First-principles data

* GeSn₂Zn₃O₆ in P4mm, at 1 GPa: r2SCAN+rVV10 volume 14.2 Å³ per atom